According to HISS+SOC, the (110) facet of post-perovskite MgGeO3 (film 8.1 angstroms in thickness) (remark: doubtful: it includes the strain energy of another functional's geometry) has a surface energy per unit area of 1.60 J/m².
At the r²SCAN level, the (110) surface of WIr (P4/mmm) (11.7 Å film) shows a surface energy per unit area of 3.67 J/m².
At the PET-OMat-S (machine-learned potential) level, the (100) facet of Ba2CrO3F (P4/nmm) (film 9.8 angstroms in thickness) shows a surface energy per unit area of 0.77 J/m².
According to LDA, the (001) facet of CdAs2 (P4_12_12) (film 5.1 angstroms in thickness) (remark: doubtful: it includes the strain energy of another functional's geometry) has a surface energy per unit area of 0.41 J/m².
According to HISS, the (001) facet of ZrGe3 (Cmcm) (film 11.5 angstroms in thickness) (remark: doubtful: it includes the strain energy of another functional's geometry) has a surface energy per unit area of 1.08 J/m².
At the MS0 level, the (010) facet of Ti2HgBr4 (C2/m) (film 5.2 angstroms in thickness) (remark: doubtful: it includes the strain energy of another functional's geometry) shows a surface energy per unit area of 0.17 J/m².
At the PET-OMAD-S (machine-learned potential) level, the (001) facet of α-BaCu2Se2 (film 10.6 angstroms in thickness) shows a surface energy per unit area of 0.62 J/m².
According to GGA-PBEsol, the (110) facet of Y2NiIn (P4/mmm) (film 12.0 angstroms in thickness) has a surface energy per unit area of 1.07 J/m².
At the PET-OMAD-S (machine-learned potential) level, the (100) facet of Ga4Al2AsSb5 (C2) (film 12.8 angstroms in thickness) shows a surface energy per unit area of 0.56 J/m².
At the HISS level, the (100) facet of YNiGe3 (Cmmm) (film 4.0 angstroms in thickness) (remark: doubtful: it includes the strain energy of another functional's geometry) shows a surface energy per unit area of 1.32 J/m².
According to r²SCAN, the (110) facet of La2AgCu (Pmc2_1) (film 3.7 angstroms in thickness) has a surface energy per unit area of 1.09 J/m².
According to LDA, the (100) facet of Y4Ga2O (I4/mmm) (film 6.7 angstroms in thickness) (remark: doubtful: it includes the strain energy of another functional's geometry) has a surface energy per unit area of 1.25 J/m².
According to HSE12s, the (110) facet of Sc5SiS4 (I4/m) (film 5.8 angstroms in thickness) (remark: doubtful: it includes the strain energy of another functional's geometry) has a surface energy per unit area of 0.87 J/m².
According to MS0, the (100) facet of PtSnS (Pca2_1) (film 15.3 angstroms in thickness) (remark: doubtful: it includes the strain energy of another functional's geometry) has a surface energy per unit area of 1.15 J/m².
According to r2SCAN+SOC, the (100) surface of HfNi7As2 (I4/mmm) (5.6 Å film) (remark: doubtful: it includes the strain energy of another functional's geometry) has a surface energy per unit area of 1.81 J/m².
According to HSE, the (110) facet of B2 ThSe (film 15.3 angstroms in thickness) (remark: doubtful: it includes the strain energy of another functional's geometry) has a surface energy per unit area of 1.13 J/m².
At the r²SCAN level, the (100) surface of Rb2MnHgCl6 (Fm-3m) (14.4 Å film) (remark: not the ground state) shows a surface energy per unit area of 0.25 J/m².
At the GGA-PBEsol level, the (110) facet of TaWSi4 (P4/mmm) (film 11.4 angstroms in thickness) shows a surface energy per unit area of 2.54 J/m².
At the GGA-PBEsol level, the (100) facet of YNiAl2 (Cmmm) (film 8.3 angstroms in thickness) shows a surface energy per unit area of 1.63 J/m².
According to LDA, the (001) facet of TiTa2Ge3Si3 (C2) (film 20.0 angstroms in thickness) (remark: doubtful: it includes the strain energy of another functional's geometry) has a surface energy per unit area of 2.49 J/m².
When Cu0.8Au0.2 (alloy) is measured, the mean surface energy is 1.16 J/m² (1123 K). According to r2SCAN+SOC, the (110) surface of AuCu4 (I4/m) (4.1 Å film) (remark: doubtful: it includes the strain energy of another functional's geometry) has a surface energy per unit area of 1.71 J/m².
At the HSE12s+SOC level, the (110) facet of WMoGe2Si2 (P4/mmm) (film 9.2 angstroms in thickness) (remark: doubtful: it includes the strain energy of another functional's geometry) shows a surface energy per unit area of 2.31 J/m².
At the BEEF-vdW level, the (001) surface of PbO2 (Pnma) (8.5 Å film) (remark: doubtful: it includes the strain energy of another functional's geometry) shows a surface energy per unit area of 0.77 J/m².
At the MACE-MPA-0 (machine-learned potential) level, the (11-20) facet of InAl3As2Sb2 (P3m1) (film 6.4 angstroms in thickness) shows a surface energy per unit area of 0.37 J/m².